{"formula": "Al–O bond cleavage in AlCl2(H2O)-OAl(OH)2(H2O) (a cluster model of Al2O3) by HF together with H3O⁺ in aqueous solution", "case": "microsolvated by 3 additional H2O, c(preassociated etchant) = 1 mol/L, entering ligand first adds to the metal center", "xc": "ωB97M-V/SMD//B3LYP-D4", "remark": "this method missed its lab check; the metal has fewer neighbors than in many solids, so may react far more easily than its film; the metal may hold too few waters; ωB97M-V's barriers on metals are below measured ones; forms with a further bridge, which can be much lower, were left out", "ΔG‡(25 °C, largest rise from reactants or any earlier minimum) [kJ/mol]": 45.7, "log10 of the pseudo-first-order Eyring rate constant per bond in s⁻¹ at 25 °C and 1 mol/L preassociated etchant": 4.8}
{"formula": "hydroxylated α-quartz SiO2(10-10) with 7.6 vicinal silanols nm⁻²", "case": "etch step (*O)SiF3 + HF(g) + H2O(g) → *OH + H2O(g) + SiF4(g) (HF breaking the last Si-O back bond, with H2O as the proton's relay; once the site has reacted with 2 HF), 1.31 nm² surface cell", "xc": "r2SCAN+rVV10", "product O-H bond length (new bond) [Å]": 0.97}
{"formula": "tungsten film growth reaction WF6(g) + 6 Al(CH3)3(g) → W(s) + 6 Al(CH3)2F(g) + 3 C2H6(g)", "xc": "ωB97M-V with measured sublimation enthalpies", "remark": "this method missed its lab check", "heat of reaction at 298 K (ΔH) [eV]": -8.29}
{"formula": "AlN", "case": "O atom occupying a N lattice site, charge -1, Cs symmetry, atom: the defect's O, with 3 Al as neighbours", "xc": "r2SCAN", "single-atom spring constant k_max along the stiffest direction with all other atoms clamped [eV/Å²]": 28.9, "middle eigenvalue of the on-site force-constant matrix with all other atoms held fixed [eV/Å²]": 17.7, "on-site force constant along the softest direction (all other atoms fixed) [eV/Å²]": 6.33}
{"formula": "H_i near the Al2SiO5/GaN(0001) interface", "case": "2.5 Å into the amorphous Al2SiO5 from interface 1, the Ga face, (0001), of GaN against Al2SiO5, bonded to 1 O at charge +1, bonded to 1 Al + 1 Si at charge -1", "xc": "HSE06", "remark": "one site in one model; this method missed its lab check", "a_iso (1H, atom with the most spin, q = 0) [MHz]": 1337.3}
{"formula": "hydroxylated anatase TiO2(001), with 4.7 terminal OH per nm²", "case": "surface O atom (bonded to Ti, and to Ti of the adsorbate; level with the adsorbate-free surface's top heavy atom) beside the adsorbed product of the step O-H* + TiF4 → O-TiF3* + HF, coverage 0.78 per nm²", "xc": "r2SCAN+rVV10", "remark": "the real surface's full reconstruction is left out; the product may have lower forms", "oxygen–titanium bond length [Å]": 1.78, "surface–adsorbate O–Ti bond length [Å]": 1.81}
{"formula": "cubic Sc2O3", "sg": "Ia-3, No. 206", "case": "Al atom occupying a Sc lattice site, Sc site type: 6 × O at mean 2.12 Å, spin polarization 1 μB at q = +1 and 0 μB at q = 0, metastable minimum used for q = +1", "xc": "DD-r2SCAN", "remark": "such values missed their lab check", "effective phonon energy ħΩ in charge state +1, along the +1/0 configuration coordinate [meV]": 43, "E_rel (q = 0, from the q = +1 geometry) [eV]": 1.54, "HR factor, q = 0, starting at the q = +1 geometry": 28, "effective phonon energy ħΩ in charge state 0, along the +1/0 configuration coordinate [meV]": 51, "photoluminescence linewidth at 0 K for recombination of a conduction-band electron with the defect in charge state +1 [eV]": 0.68}
{"formula": "a Si dangling bond (backed by two Si and one O) near the interface of HfSiO4 on Si(001)", "case": "0.6 Å into the Si from interface 2, the lower (001) face of Si against HfSiO4, total charge +1, reaction: Si-H → bare Si + H in a nearby bond", "xc": "HSE06 + transition-state theory with a kT/h prefactor", "remark": "one path at one site in one model; the products have a lower arrangement; this method missed its lab check", "log10 of the ZPE-corrected reverse rate constant in s⁻¹ at 125 °C": 7.6, "log10 of the ZPE-corrected reverse rate constant in s⁻¹ at 400 °C": 10.0}